Relaxed structures from a DFT study of Mn on Hf's site in HfZrO4 (P-1)

They can include metastable forms and reference structures, such as a clean host or a free molecule. Learned potentials proposed many of the starting structures, and made any amorphous part.

A periodic cell (Hf11MnO48Zr12, charge +3), relaxed in HSE06 with forces of up to 0.32 eV/Å left:
72
Lattice="-6.0065 5.1987 -5.2178 -6.0416 -5.2094 -5.2139 -3.3502 0.0228 10.493" pbc="T T T"
O -8.559 -0.871 -7.081
Zr -10.265 0.127 -6.625
Hf -7.324 -2.363 -6.294
Hf -7.366 2.79 -6.335
O -9.093 1.68 -6.065
O -10.91 -1.283 -5.282
O -6.247 1.252 -5.119
O -6.133 -3.86 -4.979
O -11.386 1.26 -5.031
O -8.084 -1.666 -4.45
O -8.133 3.474 -4.462
Hf -9.804 -2.797 -4.054
Hf -9.832 2.398 -4.127
Zr -6.957 -0.159 -3.71
Zr -12.065 -0.226 -3.631
O -8.616 0.898 -3.404
O -5.346 -1.858 -2.905
O -10.453 -1.331 -2.663
O -5.317 3.845 -2.72
O -5.78 1.273 -2.46
O -10.906 1.351 -2.447
O -6.061 -4.069 -2.246
O -2.598 -0.944 -1.865
O -12.79 -0.876 -1.755
O -7.557 -0.889 -1.83
O -7.624 4.323 -1.808
Zr -14.513 0.182 -1.455
Zr -9.347 0.221 -1.485
Zr -4.144 0.32 -1.438
Hf -6.457 2.801 -1.051
Hf -6.54 -2.401 -0.937
O -8.163 1.717 -0.766
O -8.22 -3.497 -0.694
O -2.962 1.722 -0.732
O -4.924 -1.248 -0.174
O -10.003 -1.259 -0.044
O -10.494 1.275 0.145
O -5.309 1.32 0.168
O -12.396 -1.592 0.84
O -7.209 3.504 0.809
O -7.232 -1.711 0.873
Hf -8.921 2.412 1.122
Hf -8.953 -2.845 1.186
Zr -0.934 -0.252 1.495
Zr -11.06 -0.229 1.544
Zr -6.015 -0.178 1.545
O -2.602 0.896 1.844
O -13.091 1.119 1.776
O -7.752 -4.311 1.904
O -7.723 0.923 1.858
O -4.44 -1.33 2.489
O -9.593 3.877 2.538
O -9.587 -1.332 2.56
O -10.068 1.348 2.749
O -10.084 -3.871 2.838
O -4.906 1.366 2.781
O -6.724 -0.84 3.443
Zr -3.353 0.236 3.738
Zr -8.412 0.271 3.734
Hf -5.53 -2.357 4.124
Hf -5.544 2.841 4.192
O -7.316 -3.409 4.442
O -7.26 1.758 4.496
O -4.043 -1.258 5.138
O -9.168 3.949 5.146
O -9.011 -1.299 5.152
O -4.49 1.298 5.42
Mn -7.965 -2.685 5.97
O -6.401 -1.737 6.016
Hf -8.025 2.415 6.356
Zr -5.168 -0.208 6.784
O -6.84 0.931 7.118

A periodic cell (Hf11MnO48Zr12, charge +2, net moment 1 μB), relaxed in HSE06 with forces of up to 0.30 eV/Å left:
72
Lattice="-6.0065 5.1987 -5.2178 -6.0416 -5.2094 -5.2139 -3.3502 0.0228 10.493" pbc="T T T"
O -8.56 -0.876 -7.099
Zr -10.263 0.132 -6.624
Hf -7.357 -2.391 -6.299
Hf -7.346 2.789 -6.325
O -9.079 1.683 -6.074
O -10.915 -1.297 -5.298
O -6.229 1.236 -5.114
O -6.168 -3.85 -4.963
O -11.369 1.25 -5.042
O -8.12 -1.684 -4.473
O -8.109 3.453 -4.447
Hf -9.82 -2.821 -4.09
Hf -9.808 2.369 -4.112
Zr -6.886 -0.27 -3.696
Zr -12.061 -0.226 -3.64
O -8.61 0.87 -3.406
O -5.386 -1.657 -2.861
O -10.47 -1.344 -2.68
O -5.307 3.839 -2.727
O -5.781 1.28 -2.477
O -10.924 1.352 -2.444
O -6.031 -4.071 -2.26
O -12.79 -0.872 -1.759
O -7.615 -0.874 -1.805
O -2.523 -0.909 -1.837
O -7.619 4.32 -1.813
Zr -9.345 0.231 -1.508
Zr -4.181 0.231 -1.494
Zr -14.495 0.216 -1.434
Hf -6.45 2.788 -1.071
Hf -6.485 -2.361 -1.038
O -8.175 1.738 -0.775
O -3.001 1.696 -0.769
O -8.179 -3.495 -0.731
O -10.009 -1.255 -0.062
O -4.898 -1.265 -0.139
O -5.333 1.289 0.145
O -10.501 1.283 0.16
O -7.217 -1.694 0.82
O -12.392 -1.597 0.827
O -7.208 3.509 0.8
Hf -8.908 -2.825 1.146
Hf -8.914 2.412 1.122
Zr -11.058 -0.237 1.535
Zr -6.008 -0.206 1.536
Zr -0.926 -0.25 1.49
O -2.603 0.888 1.831
O -13.118 1.196 1.836
O -7.728 -4.279 1.917
O -7.72 0.92 1.852
O -9.589 -1.339 2.533
O -4.434 -1.342 2.501
O -9.559 3.868 2.54
O -10.064 -3.871 2.836
O -10.059 1.341 2.756
O -4.9 1.357 2.773
O -6.747 -0.876 3.422
Zr -3.34 0.237 3.731
Zr -8.418 0.265 3.73
Hf -5.547 -2.363 4.147
Hf -5.541 2.843 4.178
O -7.314 -3.414 4.526
O -7.249 1.746 4.487
O -9.034 -1.297 5.131
O -4.052 -1.254 5.147
O -9.151 3.96 5.15
O -4.456 1.305 5.407
O -6.419 -1.68 6.027
Mn -7.998 -2.599 6.06
Hf -8.023 2.398 6.357
Zr -5.134 -0.193 6.799
O -6.818 0.931 7.102

A periodic cell (Hf11MnO48Zr12, charge +1, net moment 4 μB), relaxed in HSE06:
72
Lattice="-6.0065 5.1987 -5.2178 -6.0416 -5.2094 -5.2139 -3.3502 0.0228 10.493" pbc="T T T"
O -8.571 -0.877 -7.097
Zr -10.239 0.206 -6.672
Hf -7.349 -2.389 -6.301
Hf -7.35 2.791 -6.313
O -9.04 1.675 -5.971
O -10.928 -1.276 -5.315
O -6.232 1.233 -5.102
O -6.186 -3.854 -4.998
O -11.365 1.274 -5.038
O -8.128 -1.675 -4.478
O -8.104 3.487 -4.44
Hf -9.821 -2.816 -4.104
Hf -9.786 2.366 -4.093
Zr -6.872 -0.286 -3.688
Zr -12.061 -0.219 -3.655
O -8.592 0.882 -3.366
O -5.367 -1.599 -2.82
O -10.478 -1.341 -2.695
O -5.341 3.797 -2.727
O -5.788 1.266 -2.466
O -10.922 1.351 -2.435
O -5.977 -4.071 -2.276
O -12.791 -0.865 -1.759
O -7.636 -0.9 -1.807
O -2.525 -0.916 -1.834
O -7.648 4.294 -1.82
Zr -9.347 0.228 -1.493
Zr -4.194 0.215 -1.499
Zr -14.501 0.227 -1.43
Hf -6.448 2.805 -1.073
Hf -6.464 -2.362 -1.045
O -3.007 1.697 -0.778
O -8.163 -3.499 -0.728
O -8.173 1.718 -0.749
O -4.899 -1.257 -0.121
O -10.041 -1.244 -0.064
O -5.338 1.289 0.148
O -10.517 1.295 0.174
O -12.387 -1.653 0.831
O -7.232 -1.676 0.81
O -7.217 3.517 0.806
Hf -8.925 -2.81 1.141
Hf -8.919 2.404 1.132
Zr -11.165 -0.204 1.539
Zr -6.014 -0.204 1.546
Zr -0.889 -0.242 1.5
O -2.58 0.914 1.838
O -7.729 -4.261 1.92
O -7.721 0.922 1.863
O -13.206 1.11 1.869
O -9.621 -1.321 2.52
O -4.442 -1.335 2.512
O -9.558 3.878 2.538
O -10.068 -3.865 2.82
O -10.067 1.35 2.766
O -4.898 1.357 2.771
O -6.762 -0.882 3.421
Zr -8.447 0.248 3.734
Zr -3.323 0.241 3.724
Hf -5.552 -2.357 4.154
Hf -5.555 2.838 4.172
O -7.306 -3.424 4.529
O -7.264 1.736 4.475
O -9.045 -1.3 5.137
O -4.045 -1.251 5.145
O -9.145 3.951 5.146
O -4.456 1.3 5.398
O -6.401 -1.71 6.038
Mn -7.967 -2.674 6.096
Hf -8.03 2.385 6.364
Zr -5.142 -0.208 6.793
O -6.828 0.909 7.094

A periodic cell (Hf11MnO48Zr12, net moment 3 μB), relaxed in HSE06 with forces of up to 0.19 eV/Å left:
72
Lattice="-6.0065 5.1987 -5.2178 -6.0416 -5.2094 -5.2139 -3.3502 0.0228 10.493" pbc="T T T"
O -8.584 -0.858 -7.08
Zr -10.308 0.262 -6.724
Hf -7.367 -2.37 -6.31
Hf -7.349 2.807 -6.291
O -9.058 1.713 -5.993
O -10.941 -1.26 -5.322
O -6.24 1.224 -5.103
O -6.165 -3.865 -5.025
O -11.354 1.288 -5.01
O -8.121 -1.697 -4.465
O -8.08 3.494 -4.419
Hf -9.834 -2.815 -4.119
Hf -9.762 2.373 -4.093
Zr -6.859 -0.302 -3.682
Zr -12.053 -0.209 -3.657
O -8.586 0.87 -3.367
O -5.324 -1.537 -2.803
O -10.479 -1.344 -2.702
O -5.336 3.81 -2.719
O -5.796 1.285 -2.47
O -10.911 1.345 -2.426
O -5.99 -4.055 -2.275
O -7.627 -0.922 -1.809
O -2.516 -0.896 -1.825
O -7.7 4.253 -1.808
O -12.784 -0.849 -1.746
Zr -9.331 0.212 -1.488
Zr -4.222 0.194 -1.504
Zr -14.513 0.225 -1.434
Hf -6.454 -2.44 -1.078
Hf -6.455 2.815 -1.072
O -3.024 1.704 -0.796
O -8.215 -3.483 -0.728
O -8.161 1.701 -0.738
O -4.903 -1.27 -0.122
O -10.052 -1.243 -0.071
O -5.346 1.278 0.141
O -10.499 1.302 0.166
O -12.38 -1.688 0.844
O -7.231 -1.706 0.82
O -7.212 3.509 0.825
Hf -8.946 -2.792 1.139
Hf -8.919 2.395 1.138
Zr -11.225 -0.16 1.547
Zr -6.023 -0.225 1.527
Zr -0.856 -0.178 1.559
O -2.598 0.912 1.836
O -13.009 1.049 1.798
O -7.742 -4.268 1.912
O -7.727 0.903 1.857
O -9.621 -1.312 2.536
O -4.451 -1.338 2.509
O -9.555 3.887 2.545
O -10.08 -3.856 2.812
O -10.054 1.368 2.772
O -4.915 1.355 2.763
O -6.755 -0.876 3.432
Zr -8.459 0.237 3.734
Zr -3.333 0.241 3.725
Hf -5.531 -2.358 4.149
Hf -5.559 2.834 4.174
O -7.294 -3.421 4.509
O -7.283 1.747 4.463
O -9.047 -1.306 5.147
O -4.04 -1.247 5.152
O -9.129 3.96 5.161
O -4.486 1.296 5.401
O -6.379 -1.726 6.043
Mn -7.924 -2.718 6.11
Hf -8.041 2.388 6.361
Zr -5.143 -0.2 6.795
O -6.85 0.887 7.079

A periodic cell (Hf11MnO48Zr12, charge -1, net moment 4 μB), relaxed in HSE06 with forces of up to 0.16 eV/Å left:
72
Lattice="-6.0065 5.1987 -5.2178 -6.0416 -5.2094 -5.2139 -3.3502 0.0228 10.493" pbc="T T T"
O -8.556 -0.905 -7.028
Zr -10.261 0.25 -6.743
Hf -7.354 -2.384 -6.29
Hf -7.336 2.826 -6.282
O -9.044 1.725 -5.985
O -10.941 -1.272 -5.321
O -6.25 1.295 -5.085
O -6.181 -3.858 -5.039
O -11.352 1.287 -5.023
O -8.135 -1.724 -4.421
O -8.079 3.509 -4.411
Hf -9.838 -2.826 -4.124
Hf -9.772 2.383 -4.096
Zr -6.881 -0.277 -3.695
Zr -12.048 -0.21 -3.669
O -8.601 0.878 -3.373
O -5.345 -1.436 -2.759
O -10.484 -1.346 -2.709
O -5.335 3.817 -2.718
O -5.805 1.31 -2.472
O -10.919 1.346 -2.434
O -5.951 -4.013 -2.311
O -12.783 -0.857 -1.756
O -7.651 -0.912 -1.799
O -2.518 -0.887 -1.818
O -7.68 4.276 -1.8
Zr -9.346 0.212 -1.484
Zr -4.246 0.185 -1.518
Zr -14.495 0.254 -1.435
Hf -6.45 -2.424 -1.091
Hf -6.453 2.819 -1.074
O -8.168 1.713 -0.754
O -3.038 1.695 -0.789
O -8.211 -3.478 -0.75
O -10.042 -1.265 -0.094
O -4.898 -1.274 -0.107
O -5.366 1.263 0.137
O -10.487 1.287 0.166
O -12.352 -1.734 0.846
O -7.224 -1.718 0.82
O -7.207 3.497 0.827
Hf -8.95 -2.797 1.129
Hf -8.925 2.394 1.131
Zr -6.035 -0.229 1.537
Zr -11.226 -0.183 1.575
Zr -0.842 -0.159 1.553
O -7.736 0.894 1.837
O -2.603 0.898 1.836
O -7.752 -4.293 1.873
O -12.91 0.868 1.88
O -9.597 -1.332 2.522
O -4.456 -1.339 2.517
O -9.557 3.88 2.547
O -10.075 -3.859 2.801
O -10.05 1.37 2.783
O -4.919 1.351 2.758
O -6.762 -0.867 3.443
Zr -8.487 0.244 3.742
Zr -3.332 0.235 3.726
Hf -5.552 -2.365 4.166
Hf -5.564 2.831 4.168
O -7.272 -3.441 4.464
O -7.292 1.75 4.456
O -4.016 -1.253 5.148
O -9.197 -1.174 5.101
O -9.114 3.986 5.165
O -4.483 1.282 5.388
Mn -7.93 -2.718 6.134
O -6.347 -1.729 6.056
Hf -8.036 2.398 6.365
Zr -5.144 -0.214 6.79
O -6.856 0.882 7.073

A periodic cell (Hf11MnO48Zr12, charge -2, net moment 5 μB), relaxed in HSE06 with forces of up to 0.16 eV/Å left:
72
Lattice="-6.0065 5.1987 -5.2178 -6.0416 -5.2094 -5.2139 -3.3502 0.0228 10.493" pbc="T T T"
O -8.536 -0.896 -7
Zr -10.248 0.241 -6.749
Hf -7.333 -2.41 -6.281
Hf -7.33 2.832 -6.289
O -9.053 1.74 -5.994
O -10.936 -1.266 -5.319
O -6.353 -3.977 -5.156
O -6.253 1.291 -5.081
O -11.361 1.285 -5.044
O -8.123 -1.741 -4.391
O -8.07 3.491 -4.401
Hf -9.836 -2.825 -4.121
Hf -9.787 2.391 -4.094
Zr -6.893 -0.258 -3.679
Zr -12.047 -0.217 -3.667
O -8.611 0.88 -3.382
O -10.476 -1.351 -2.708
O -5.319 3.843 -2.719
O -5.382 -1.313 -2.647
O -10.921 1.338 -2.454
O -5.814 1.351 -2.475
O -5.915 -3.941 -2.375
O -12.782 -0.88 -1.77
O -7.689 -0.908 -1.782
O -2.51 -0.866 -1.792
O -7.649 4.308 -1.789
Zr -9.364 0.221 -1.487
Zr -4.249 0.201 -1.516
Zr -14.495 0.271 -1.449
Hf -6.454 -2.398 -1.076
Hf -6.452 2.828 -1.079
O -8.211 -3.466 -0.773
O -8.167 1.721 -0.767
O -3.072 1.746 -0.803
O -10.043 -1.271 -0.093
O -4.889 -1.269 -0.075
O -5.374 1.263 0.136
O -10.482 1.275 0.167
O -7.218 -1.727 0.833
O -7.187 3.467 0.833
O -12.337 -1.749 0.851
Hf -8.954 -2.805 1.122
Hf -8.927 2.398 1.127
Zr -0.842 -0.161 1.52
Zr -11.202 -0.2 1.59
Zr -6.031 -0.224 1.553
O -7.769 -4.339 1.806
O -7.743 0.885 1.835
O -2.62 0.875 1.814
O -12.881 0.825 1.887
O -9.575 -1.327 2.53
O -4.459 -1.344 2.527
O -9.562 3.865 2.543
O -10.053 -3.821 2.756
O -10.052 1.368 2.791
O -4.927 1.35 2.751
O -6.767 -0.854 3.45
Zr -3.334 0.224 3.72
Zr -8.498 0.232 3.754
Hf -5.601 -2.376 4.192
Hf -5.566 2.825 4.161
O -7.274 -3.481 4.37
O -7.291 1.74 4.462
O -3.937 -1.255 5.127
O -9.207 -1.181 5.13
O -9.088 3.951 5.164
O -4.479 1.276 5.362
O -6.228 -1.683 6.042
Mn -7.989 -2.749 6.355
Hf -8.035 2.401 6.37
Zr -5.129 -0.22 6.777
O -6.86 0.884 7.077

A periodic cell (Hf11MnO48Zr12, charge +3, net moment 2 μB), relaxed in HSE06 with forces of up to 0.26 eV/Å left:
72
Lattice="-6.0065 5.1987 -5.2178 -6.0416 -5.2094 -5.2139 -3.3502 0.0228 10.493" pbc="T T T"
O -8.565 -0.876 -7.101
Zr -10.247 0.138 -6.617
Hf -7.355 -2.383 -6.304
Hf -7.33 2.768 -6.321
O -9.072 1.691 -6.059
O -10.892 -1.302 -5.294
O -11.368 1.241 -5.053
O -6.23 1.241 -5.102
O -6.175 -3.842 -4.956
O -8.112 -1.686 -4.47
O -8.103 3.461 -4.399
Hf -9.797 -2.81 -4.077
Hf -9.812 2.366 -4.106
Zr -6.889 -0.273 -3.691
Zr -12.056 -0.218 -3.644
O -8.615 0.862 -3.408
O -5.391 -1.684 -2.854
O -10.468 -1.33 -2.676
O -5.379 3.842 -2.697
O -5.762 1.25 -2.468
O -10.926 1.363 -2.451
O -6.044 -4.079 -2.248
O -12.802 -0.874 -1.778
O -7.62 -0.879 -1.796
O -2.508 -0.92 -1.818
O -7.724 4.232 -1.811
Zr -9.35 0.227 -1.515
Zr -4.154 0.212 -1.482
Zr -14.495 0.219 -1.445
Hf -6.485 -2.364 -1.036
Hf -6.373 2.696 -1.034
O -2.992 1.69 -0.754
O -8.166 1.765 -0.807
O -8.15 -3.579 -0.724
O -10.016 -1.258 -0.059
O -4.905 -1.271 -0.128
O -10.483 1.29 0.155
O -5.327 1.285 0.151
O -7.236 -1.7 0.812
O -12.415 -1.568 0.832
O -7.202 3.526 0.762
Hf -8.91 2.426 1.114
Hf -8.918 -2.832 1.154
Zr -0.913 -0.219 1.437
Zr -11.051 -0.229 1.536
Zr -6.031 -0.219 1.534
O -7.722 0.928 1.841
O -13.128 1.196 1.843
O -7.723 -4.273 1.921
O -2.603 0.892 1.862
O -9.588 -1.336 2.534
O -4.426 -1.323 2.511
O -9.555 3.865 2.533
O -10.06 -3.866 2.832
O -10.061 1.342 2.76
O -4.936 1.382 2.775
O -6.743 -0.87 3.415
Zr -8.417 0.266 3.732
Zr -3.465 0.291 3.749
Hf -5.56 -2.368 4.153
Hf -5.57 2.874 4.188
O -7.316 -3.422 4.531
O -7.262 1.753 4.501
O -9.034 -1.291 5.131
O -9.159 3.965 5.148
O -4.069 -1.238 5.153
O -4.476 1.316 5.403
O -6.423 -1.681 6.033
Mn -8.006 -2.597 6.061
Hf -8.022 2.398 6.369
Zr -5.142 -0.203 6.806
O -6.811 0.935 7.116

A periodic cell (Hf11MnO48Zr12, charge +3), relaxed in DD-RSH-CAM with forces of up to 0.27 eV/Å left:
72
Lattice="-6.0065 5.1987 -5.2178 -6.0416 -5.2094 -5.2139 -3.3502 0.0228 10.493" pbc="T T T"
O -8.574 -0.872 -7.096
Zr -10.234 0.161 -6.633
Hf -7.309 -2.296 -6.263
Hf -7.369 2.806 -6.319
O -9.063 1.678 -6.008
O -10.929 -1.256 -5.302
O -6.257 1.394 -5.078
O -5.978 -3.811 -5.034
O -11.381 1.281 -5.048
O -8.17 -1.617 -4.468
O -8.164 3.557 -4.481
Hf -9.811 -2.773 -4.051
Hf -9.838 2.424 -4.141
Zr -7.008 -0.119 -3.773
Zr -12.062 -0.217 -3.65
O -8.631 0.939 -3.403
O -5.376 -2.593 -2.861
O -10.466 -1.31 -2.671
O -5.358 3.9 -2.709
O -5.742 1.285 -2.458
O -10.891 1.366 -2.451
O -5.894 -3.833 -2.377
O -7.501 -0.86 -1.881
O -2.588 -0.925 -1.882
O -12.82 -0.935 -1.819
O -7.668 4.31 -1.847
Zr -14.505 0.156 -1.493
Zr -9.334 0.231 -1.498
Zr -4.121 0.347 -1.413
Hf -6.47 2.82 -1.062
Hf -6.561 -2.382 -0.924
O -8.165 1.719 -0.759
O -8.215 -3.501 -0.687
O -2.923 1.704 -0.687
O -4.944 -1.218 -0.179
O -10.002 -1.25 -0.071
O -10.474 1.282 0.157
O -5.309 1.343 0.181
O -12.361 -1.633 0.822
O -7.242 3.552 0.762
O -7.252 -1.673 0.86
Hf -8.919 2.411 1.125
Hf -8.952 -2.829 1.18
Zr -11.065 -0.236 1.528
Zr -0.954 -0.235 1.514
Zr -6.043 -0.152 1.562
O -12.997 0.933 1.739
O -7.725 -4.271 1.913
O -7.721 0.951 1.876
O -2.563 0.96 1.891
O -9.6 -1.339 2.541
O -4.471 -1.309 2.49
O -9.594 3.882 2.536
O -10.079 -3.879 2.832
O -10.061 1.351 2.768
O -4.893 1.362 2.794
O -6.778 -0.878 3.449
Zr -3.353 0.241 3.745
Zr -8.454 0.286 3.777
Hf -5.544 -2.357 4.093
Hf -5.557 2.838 4.187
O -7.169 -3.594 4.481
O -7.259 1.739 4.531
O -9.231 -1.079 5.147
O -4.157 -1.247 5.173
O -9.184 4.004 5.154
O -4.471 1.306 5.424
O -6.61 -1.842 6.03
Mn -7.736 -3.1 6.081
Hf -8.019 2.444 6.374
Zr -5.147 -0.142 6.831
O -6.829 0.935 7.132

A periodic cell (Hf11MnO48Zr12, charge +3, net moment 2 μB), relaxed in DD-RSH-CAM with forces of up to 0.45 eV/Å left:
72
Lattice="-6.0065 5.1987 -5.2178 -6.0416 -5.2094 -5.2139 -3.3502 0.0228 10.493" pbc="T T T"
O -8.576 -0.857 -7.083
Zr -10.232 0.218 -6.728
Hf -7.316 -2.325 -6.283
Hf -7.354 2.791 -6.336
O -9.056 1.683 -6.001
O -10.926 -1.236 -5.334
O -6.128 -3.955 -5.059
O -6.245 1.234 -5.114
O -11.381 1.3 -5.058
O -8.124 -1.622 -4.487
O -8.142 3.52 -4.48
Hf -9.805 -2.765 -4.067
Hf -9.826 2.411 -4.147
Zr -12.055 -0.211 -3.672
Zr -7.009 -0.151 -3.712
O -8.606 0.933 -3.382
O -5.506 -2.561 -2.832
O -10.453 -1.314 -2.684
O -5.384 3.853 -2.731
O -5.737 1.249 -2.459
O -10.885 1.358 -2.465
O -5.97 -3.838 -2.366
O -2.547 -0.926 -1.878
O -12.774 -0.886 -1.788
O -7.538 -0.855 -1.835
O -7.662 4.319 -1.821
Zr -14.475 0.151 -1.483
Zr -9.344 0.229 -1.474
Zr -4.107 0.325 -1.422
Hf -6.452 2.828 -1.059
Hf -6.567 -2.379 -0.888
O -8.232 -3.465 -0.672
O -8.16 1.709 -0.74
O -2.941 1.731 -0.732
O -4.931 -1.213 -0.175
O -10.035 -1.209 -0.045
O -10.51 1.336 0.145
O -5.294 1.342 0.18
O -12.363 -1.687 0.845
O -7.215 3.53 0.785
O -7.24 -1.66 0.902
Hf -8.909 2.408 1.127
Hf -8.954 -2.781 1.206
Zr -0.948 -0.263 1.499
Zr -11.198 -0.156 1.533
Zr -6.005 -0.136 1.57
O -13.036 0.96 1.718
O -7.743 -4.287 1.889
O -7.704 0.942 1.9
O -2.582 0.942 1.863
O -4.459 -1.322 2.49
O -9.564 3.9 2.528
O -9.612 -1.302 2.589
O -10.046 1.373 2.75
O -10.063 -3.85 2.823
O -4.888 1.367 2.794
O -6.724 -0.843 3.513
Zr -3.332 0.256 3.744
Zr -8.432 0.25 3.753
Hf -5.508 -2.378 4.075
Hf -5.552 2.838 4.196
O -7.275 -3.451 4.417
O -7.268 1.744 4.502
O -9.159 3.914 5.136
O -4.124 -1.226 5.165
O -9.005 -1.341 5.251
O -4.465 1.339 5.431
Mn -8.002 -2.957 5.984
O -6.517 -1.757 6.092
Hf -8.021 2.409 6.352
Zr -5.077 -0.084 6.839
O -6.825 0.89 7.112

A periodic cell (Hf11MnO48Zr12, charge +2, net moment 1 μB), relaxed in DD-RSH-CAM with forces of up to 0.21 eV/Å left:
72
Lattice="-6.0065 5.1987 -5.2178 -6.0416 -5.2094 -5.2139 -3.3502 0.0228 10.493" pbc="T T T"
O -8.564 -0.883 -7.116
Zr -10.244 0.118 -6.607
Hf -7.36 -2.395 -6.306
Hf -7.354 2.783 -6.33
O -9.068 1.66 -6.052
O -10.921 -1.302 -5.302
O -6.211 1.237 -5.104
O -11.356 1.244 -5.037
O -6.16 -3.846 -4.945
O -8.126 -1.661 -4.494
O -8.123 3.471 -4.475
Hf -9.811 -2.821 -4.082
Hf -9.808 2.369 -4.113
Zr -6.893 -0.264 -3.691
Zr -12.067 -0.225 -3.64
O -8.601 0.891 -3.384
O -5.412 -1.652 -2.878
O -10.483 -1.339 -2.689
O -5.32 3.845 -2.728
O -5.766 1.276 -2.467
O -10.915 1.353 -2.436
O -6.012 -4.075 -2.247
O -2.536 -0.925 -1.853
O -12.802 -0.886 -1.774
O -7.634 -0.887 -1.823
O -7.644 4.283 -1.843
Zr -9.346 0.238 -1.507
Zr -4.171 0.239 -1.487
Zr -14.493 0.213 -1.43
Hf -6.46 2.789 -1.071
Hf -6.489 -2.346 -1.039
O -8.155 -3.515 -0.714
O -8.161 1.709 -0.749
O -2.987 1.684 -0.746
O -10.015 -1.258 -0.07
O -4.912 -1.259 -0.148
O -10.493 1.281 0.169
O -5.317 1.293 0.158
O -7.229 -1.673 0.802
O -12.39 -1.587 0.816
O -7.217 3.528 0.782
Hf -8.902 -2.834 1.145
Hf -8.91 2.411 1.119
Zr -0.933 -0.265 1.491
Zr -11.048 -0.247 1.529
Zr -6.01 -0.2 1.539
O -13.122 1.196 1.837
O -7.718 -4.27 1.936
O -7.702 0.943 1.876
O -2.58 0.905 1.852
O -9.595 -1.343 2.521
O -4.45 -1.337 2.492
O -9.575 3.869 2.53
O -10.05 -3.88 2.845
O -10.048 1.336 2.757
O -4.879 1.355 2.786
O -6.758 -0.88 3.402
Zr -3.323 0.233 3.733
Zr -8.41 0.274 3.728
Hf -5.559 -2.357 4.147
Hf -5.543 2.843 4.18
O -7.321 -3.415 4.529
O -7.238 1.734 4.508
O -9.048 -1.295 5.112
O -4.061 -1.257 5.138
O -9.168 3.956 5.141
O -4.442 1.3 5.414
Mn -8.027 -2.581 6.034
O -6.432 -1.668 6.01
Hf -8.012 2.403 6.366
Zr -5.148 -0.202 6.794
O -6.803 0.951 7.126

A periodic cell (Hf11MnO48Zr12, charge +1, net moment 4 μB), relaxed in DD-RSH-CAM with forces of up to 0.17 eV/Å left:
72
Lattice="-6.0065 5.1987 -5.2178 -6.0416 -5.2094 -5.2139 -3.3502 0.0228 10.493" pbc="T T T"
O -8.577 -0.879 -7.099
Zr -10.215 0.231 -6.716
Hf -7.338 -2.382 -6.297
Hf -7.348 2.787 -6.324
O -9.033 1.673 -5.97
O -10.932 -1.266 -5.343
O -6.22 1.217 -5.096
O -6.158 -3.87 -4.971
O -11.352 1.281 -5.044
O -8.122 -1.668 -4.481
O -8.117 3.492 -4.458
Hf -9.82 -2.8 -4.104
Hf -9.787 2.36 -4.093
Zr -6.865 -0.3 -3.68
Zr -12.06 -0.211 -3.67
O -8.581 0.893 -3.354
O -5.403 -1.666 -2.82
O -5.374 3.799 -2.75
O -10.492 -1.332 -2.708
O -5.764 1.251 -2.454
O -10.91 1.353 -2.437
O -6.079 -4.062 -2.245
O -12.802 -0.882 -1.784
O -7.649 -0.899 -1.815
O -2.525 -0.92 -1.842
O -7.658 4.298 -1.832
Zr -9.345 0.236 -1.494
Zr -4.172 0.228 -1.479
Zr -14.489 0.215 -1.438
Hf -6.443 2.814 -1.078
Hf -6.495 -2.343 -1.015
O -2.99 1.692 -0.761
O -8.179 -3.501 -0.704
O -8.157 1.711 -0.738
O -10.063 -1.238 -0.073
O -4.916 -1.244 -0.122
O -10.493 1.299 0.17
O -5.321 1.302 0.156
O -7.25 -1.652 0.813
O -12.397 -1.648 0.821
O -7.22 3.539 0.782
Hf -8.908 2.405 1.128
Hf -8.938 -2.805 1.154
Zr -0.92 -0.255 1.483
Zr -11.187 -0.184 1.532
Zr -6.01 -0.193 1.551
O -2.601 0.909 1.84
O -7.718 -4.248 1.93
O -7.703 0.944 1.886
O -13.127 1.074 1.864
O -9.638 -1.313 2.519
O -4.453 -1.331 2.503
O -9.57 3.879 2.524
O -10.045 -3.863 2.842
O -10.049 1.35 2.768
O -4.894 1.363 2.781
O -6.764 -0.886 3.414
Zr -8.443 0.242 3.736
Zr -3.326 0.248 3.725
Hf -5.551 -2.353 4.153
Hf -5.563 2.84 4.174
O -7.287 -3.449 4.537
O -7.259 1.721 4.495
O -9.041 -1.319 5.13
O -4.057 -1.245 5.137
O -9.161 3.945 5.13
O -4.455 1.303 5.416
O -6.393 -1.715 6.033
Mn -7.942 -2.718 6.099
Hf -8.024 2.377 6.364
Zr -5.146 -0.214 6.791
O -6.815 0.916 7.118
